Computed values

Task: estimate the DFT-PBEsol result for the (1 0 0) facet of Y3CBi (P4/mbm) (10.3 Å film).
Answer: work function φ 2.81 eV